formula & symmetry & system & functional & remark & result \\
\hline
wurtzite AlN:Mg,Hf (12.5 cation% Mg, 12.5 cation% Hf, substituted only in every second basal plane) & - & stress-free Al$_{36}$Mg$_{6}$Hf$_{6}$N$_{48}$ supercell, coherent polarization reversal via the layered hexagonal structure & r2SCAN & the same calculation in r2SCAN+rVV10 missed its lab check; real films switch at far lower fields & forward intrinsic coercive field (maximum-slope estimate from the switching path) 23.7 MV/cm; theoretical intrinsic coercivity from the steepest slope of the polarization-reversal path, backward 23.2 MV/cm \\
reaction AlH(CH3)2* → AlH(CH3)* + CH3* on Al-terminated γ-TiAl(110) precovered with 7.3 Br per nm² & - & A = 1.37 nm² & r²SCAN+rVV10//rev-vdW-DF2 & this method puts whole depositions too far uphill; the surface itself rearranges; the layer rearranges into a lower form than its reference; an adsorbed state may be short-lived; the layer has a lower arrangement that the search missed; may include a further rebuilding of the surface; the slab's lower magnetic state isn't used & ΔE of reaction with adsorbates at infinite separation -0.35 eV \\
layered hexagonal (held flat) Al0.67Sc0.33N with Ca on 8.33% of the cation sites and Hf on 8.33% of the cation sites & - & stress-free, one quasi-random Al24Sc16Hf4Ca4N48 cell & LDA & not checked against measurements & energy relative to the wurtzite phase 16.5 meV per formula unit \\
Ge(100)-(2×1) slab with one SH at the same end of every dimer in a row and one H at the opposite end & - & surface S atom (bonded to H and Ge, and to Al of the adsorbate; 0.2 Å below the adsorbate-free surface's top heavy atom) beside the adsorbed product of the step S-H* + AlMe3 → S-AlMe2* + CH4, adsorbed at a surface density of 0.78 × 10¹⁴ per cm² & r²SCAN+rVV10 & the product may have lower forms & r(S-H) 1.35 Å; r(S-Ge) 2.32 Å; substrate–adsorbate bond distance d(S–Al) 2.50 Å \\
amorphous In-Ga-Zn-O (In:Ga:Zn = 2:1:2) & - & O atom (bonded to 3 In and 1 Zn at 2.10 to 2.22 Å), non-defective cell, melt-quench realization 5 & r²SCAN with semicore states & such values missed their lab check; a learned potential made the glass & C_Q (e²qQ/h) of ¹⁷O -2.57 MHz \\
monoclinic ZrO$_{2}$ & - & scandium-on-zirconium substitution neighboring a silicon-on-zirconium substitution, charge -1, C1 symmetry, local vibrational mode: the 2nd highest of 3 & r2SCAN & its lab check passed, but had no case like this & change in harmonic wavenumber when the defect's silicon-28 atom is replaced by silicon-30 -3.2 cm⁻¹ \\
diffusion of the pair of substitutional Al and a vacancy on Ta sites in bulk WC-type TaN & - & - & r2SCAN & not checked against measurements; not relaxed in its magnetic state & diffusion barrier 3.39 eV \\
C1 W1 & P$\bar{6}$m2 & germanium diffusing by the vacancy mechanism, substitutional on the W site, paired with V_W & PBEsol on r²SCAN geometries & not checked against measurements; activation energies built on it missed their lab check & E$_{m}$ in the (001) plane 3.49 eV; E$_{m}$ (3D), upper bound 4.14 eV; maximum saddle-point energy of the dopant-moving jumps, with the lowest dopant–vacancy pair as zero 0.29 eV \\
surface step Ru(CO)$_{4}$* + O* → Ru(CO)$_{3}$* + CO$_{2}$* on an Ru(0001) slab carrying 10.1 preadsorbed O atoms per nm² & - & A = 1.59 nm² & harmonic transition-state theory on RPBE//rev-vdW-DF2 & a ligand is bound by another atom than usual; the barrier may be too high, as the path starts above the reactants' lowest state; the barrier may be too low, as DFT didn't follow the whole path; DFT didn't follow the whole path; may be too fast, as any rise to the separated fragments isn't counted & base-10 logarithm of the per-site forward rate constant in s⁻¹ at 200 °C and unit coverages -8.5; base-10 logarithm of the per-site forward rate constant in s⁻¹ at 300 °C and unit coverages -4.5; base-10 logarithm of the per-site forward rate constant in s⁻¹ at 400 °C and unit coverages -1.7 \\
free-standing ($\bar{1}$11) slab of monoclinic (P21/c) ZrO$_{2}$ with 6 cation layers & - & 2 H$_{2}$O per face per 44 Å² cell, 1 Sr_Zr and 1 O vacancy, surface-layer dopants & PBEsol on r²SCAN+rVV10 geometries & not checked against measurements; includes a lasting rearrangement of the host; sensitive to the arrangement of H & Δ(E$_{vac}$,near − E$_{vac}$,far) on doping (faces near to and far from the dopants) -0.84 eV \\
PtAl2 & Fm-3m & B trapped at a vacancy of Al & r2SCAN & not checked against measurements; the lowest interstitial has a host atom off its site, which may take a high barrier to reach; in the undisturbed crystal it would dissolve less, bind to vacancies much more strongly and perhaps move faster & log₁₀ c$_{v}$ for 50% B trapping at 100 °C (c$_{v}$ in vacancies per host atom) -14.8; log₁₀ c$_{v}$ for 50% B trapping at 400 °C (c$_{v}$ in vacancies per host atom) -8.4; log₁₀ c$_{v}$ for 50% B trapping at 800 °C (c$_{v}$ in vacancies per host atom) -5.4 \\
zinc-blende AlAs & F$\bar{4}$3m & silver interstitial defect, in the lowest-lying minimum on its diffusion path & HSE06 & a rival form or path lies close; not checked against measurements & relaxation volume (charge state +1, electron reservoir at the VBM) 13.6 Å^3; ΔV$_{rel}$ (q = +1, E$_{F}$ = E$_{C}$) 10.2 Å^3 \\
Re & P6$_{3}$/mmc & free-standing [0001] nanowire (d = 0.74 nm), 13 atoms per period & PBEsol on rescaled r²SCAN geometries & not checked against measurements & energy per atom relative to the bulk crystal at 0 K 1.813 eV per atom; energy relative to bulk, normalised to the nominal surface area (T = 0 K) 3.67 J m⁻² \\
Cd1 Mg3 Te4 & P$\bar{4}$3m & iridium-on-magnesium substitution, ordered alloy, elemental reference states for all atomic chemical potentials & r²SCAN+rVV10 with HSE06 band edges & not checked against measurements & formation energy (E$_{F}$ = E$_{g}$/2) 4.36 eV; defect charge state q (E$_{F}$ at midgap) 0.00 e \\
Al1 C1 Ti2 & P6$_{3}$/mmc & iron diffusing by the vacancy mechanism, substitutional on the Al site, paired with V_Al & optB86b-vdW on r²SCAN geometries & not checked against measurements & solute–vacancy binding enthalpy at 0 K (positive when the pair is bound) 0.13 eV \\
Si & Fd$\bar{3}$m & Ti substituting for Si at an undissociated screw dislocation, Burgers vector 1/2⟨110⟩, line along ⟨110⟩, core structure: glide set, reconstructed with a double period, one defect per 15.4 Å of line & HSE06 on r²SCAN geometries & not checked against measurements & stable q (core site, E$_{F}$ − E$_{V}$ = E$_{g}$/2) 0.00 e; most stable charge state in the bulk with the Fermi level at mid-gap 0.00 e; Fermi level above the bulk VBM at which the defect at the core changes between charge states 0 and -1 0.84 eV; Fermi level above the bulk VBM at which the defect in the bulk changes between charge states 0 and -1 0.96 eV \\
the intermediate in the aqueous oxidation of the Si-Si bond of SiH2(SiH3)-SiH3 (a cluster model of silicon) by H2O2 & - & 4 further explicit waters, etchant at 1 mol/L, multistep oxidation; at this point: with the bond whole & B3LYP-D4/C-PCM & - & silicon–silicon separation along the bond to the leaving group 2.362 Å \\
Ni1 Si1 & Pnma & Ga_Si–O_Ni pair with O off-center, MnP-type, 96-site supercell, pair separation 3.63 Å, lattice-site separation 4.09 Å, no common host neighbors, O coordinated by 3 Si & r2SCAN & - & change in total relaxation volume on association of the two defects -0.2 Å^3; maximum host-atom displacement 0.30 Å; Ga Bader charge 0.44 e; shortest gallium-nickel distance 2.36 Å; distance of the gallium atom from its nominal lattice position 0.05 Å; O Bader charge -1.74 e \\
MgZn3Se4 & P-43m & interstitial Co, an ordered alloy & DD-RSH-CAM & a lower state may be missing; less sure for a partly filled d or f shell; this method missed its lab check & double donor level (+/2+) above E$_{v}$ 2.00 eV; double donor level (+/2+) below E$_{c}$ 1.37 eV \\
HfO$_{2}$($\bar{1}$11) (monoclinic, fluorinated surface, 18.3 F/nm²) & - & reaction Hf* + 4 F* + 3 SiBr4(g) → Hf vacancy + HfFBr3(g) + 3 SiFBr3(g) at a top Hf atom (originally bonded to 6 F; already out on the surface, 6.3 Å from its lattice site), 1.31 nm² supercell with the surface rebuilt & ωB97M-V//r²SCAN+rVV10 & r2SCAN+rVV10 missed its lab check on which materials etch; the surface has many rebuilt forms, and lower ones may exist; the surface is metastable, as it has a lower form & overall ΔE per removed atom 1.55 eV \\
cubic Y$_{2}$O$_{3}$ & Ia$\bar{3}$ & nitrogen-on-oxygen substitution neighboring an yttrium-site vacancy, q = 0, S = 1, 6-coordinate Y site, mean Y–O distance 2.28 Å, near-C1 symmetry & PBEsol on HSE06 geometries & such values missed their lab check; not corrected for spin contamination & spin-spin contribution to the zero-field splitting D 31902 MHz; magnitude of the spin-spin contribution to the fine-structure parameter E 196 MHz \\
H$_{2}$ on I/Mo(321) at an I precoverage of 6.3 atoms/nm² & - & A = 1.11 nm² & rev-vdW-DF2 & an adsorbed state may be short-lived & adsorbate net charge from Bader charge analysis -0.01 e; change in surface work function after adsorption -0.01 eV; highest harmonic vibrational frequency of the adsorbate 4280 cm⁻¹ \\
the reaction AlH(N(CH3)2)* → AlH* + N(CH3)2* on Al-terminated Ni2Al3(10-11) & - & - & r²SCAN+rVV10//rev-vdW-DF2 & the same calculation in rev-vdW-DF2 missed its lab check & transition-state energy relative to the adsorbed reactant 0.78 eV \\
interstitial O in non-crystalline InGaZnO$_{4}$ & - & site hosting a peroxide (O₂²⁻) unit at defect charge 0, one O lying 1.95 and 2.16 Å from two Ga atoms, the other 1.99 Å from Zn and 2.03 Å from Ga & HISS & a learned potential made the glass; not checked against measurements, and a related check on crystals missed; one site in one model; includes a lasting rearrangement of the glass & transition level (2-/0) below E$_{c}$ 1.02 eV \\